We ran PET-OMat-S (machine-learned potential) on Ca2Rh (space group I4/mcm) and found that its polycrystalline shear modulus in the Voigt-Reuss-Hill approximation is 19.29 GPa, its E_Hill is 50.35 GPa, its second-order elastic constant C11 is 73.34 GPa, its second-order elastic constant C12 is 35.95 GPa, its second-order elastic constant C13 is 21.65 GPa and its second-order elastic constant C33 is 82.06 GPa. We ran HSE06+D3(BJ) on Sb4TeSe5 (space group Cm) and found that its calculated E_gap is 0.27 eV. When ScAuAg2 (space group I4/mmm) is calculated with PBEsol, the average volume per atom is 17.4 Å3/atom. We ran PBEsol+U on Mg2CdZnTe2Se2 (space group Pmm2) (remark: doubtful) and found that its m_h* (harmonic average over directions) is 0.320 m_e. When Ti2NP (space group P63/mmc) is calculated with MS2, the DOS within ~0.2 eV of E_F is 0.256 states/eV per atom. We ran LDA on Zr4Si2CN (space group P-3m1) (on the lattice of Ti4Si2CN) and found that its DOS within ~0.2 eV of E_F is 0.304 states/eV per atom. We ran PET-OMAD-S+D3(BJ) (machine-learned potential) on KAsF6 (space group R-3) (remark: without LO-TO splitting) and found that its highest phonon wavenumber at q = 0 (without LO–TO splitting) is 676 cm⁻¹. When Zr2Au3 (space group P4/nmm) is calculated with PBEsol (remark: without LO-TO splitting), the highest phonon wavenumber at q = 0 (without LO–TO splitting) is 220 cm⁻¹. We ran PBEsol on Y2AlSi2 (space group Immm) (-0.5% biaxial strain in the (001) plane) and found that its lowest zone-centre optic mode frequency (negative when imaginary) is 145.9 cm⁻¹. When CsTlIn2I4 (space group P2/m) (-1% uniaxial strain along [010]) is calculated with PBEsol, the E(ε) − E(0) is 0.112 meV per atom and the tension-positive uniaxial stress is -0.083 GPa. We ran PBEsol on RuTi3CN (space group Amm2) and found that its DOS within ~0.2 eV of E_F is 0.746 states/eV per atom. We ran PBEsol on Fe2Co3Ge (space group P-3m1) (-2% uniaxial strain along [0001]) and found that its net magnetization is 1.61 Bohr magnetons per atom. We ran HSE06 on Hf2PtNiGe2 (space group P-4m2) and found that its calculated E_gap is 0.45 eV. We ran LDA on Y2Au2Te (space group P-6m2) and found that its DOS within ~0.2 eV of E_F is 0.973 states/eV per atom. When Rb2K2BeP2 (space group R-3m) is calculated with HSE06, the ρ is 2.205 g/cm³, the mean NN distance is 2.809 angstrom, the lattice parameter along the a axis is 5.653 angstrom, the cell length c is 26.13 angstrom and the mean nearest-neighbour (NN) separation for phosphorus is 1.986 angstrom. We ran HSE06 on TaGe2 (space group P6222) (+0.75% shear strain between [0001] and [1-100]) and found that its lowest zone-centre optic mode frequency (negative when imaginary) is 68.30 cm⁻¹. We ran LDA (VWN) on Li6S2Se (space group I4/mmm) (remark: doubtful) and found that its m_e* is 0.39 m_e. We ran optB88-vdW on In2HfBr6 (space group C2/m) (remark: doubtful) and found that its m_e* is 1.44 m_e. We ran BEEF-vdW on Zr2SSe3 (space group P-3m1) and found that its m_h* (harmonic average over directions) is 0.294 m_e, its polycrystalline shear modulus in the Voigt-Reuss-Hill approximation is 14.66 GPa, its E_Hill is 35.86 GPa, its second-order elastic constant C11 is 101.7 GPa and its second-order elastic constant C12 is 19.85 GPa. We ran PBEsol on ScTeSe (space group Cm) and found that its θ_D from elastic constants is 262.9 K. When B5N3PAs (space group Imm2) is calculated with SG4 (remark: without LO-TO splitting), the highest phonon wavenumber at q = 0 (without LO–TO splitting) is 1010 cm⁻¹. We ran optPBE-vdW on HfTa2Mo3C6 (space group P4/mmm) and found that its DOS within ~0.4 eV of E_F is 0.479 states/eV per atom. When VGaF6 (space group R-3) (+1.5% biaxial strain in the (0001) plane) is calculated with SevenNet-l3i5 (machine-learned potential), the lowest zone-centre optic mode frequency (negative when imaginary) is 46.70 cm⁻¹. We ran r2SCAN on MgCdHg3S5 (space group R3m) (-4.5% biaxial strain in the (10-10) plane) and found that its E(ε) − E(0) is 23.71 meV per atom and its average in-plane normal stress (+ tensile, − compressive) is -3.300 GPa.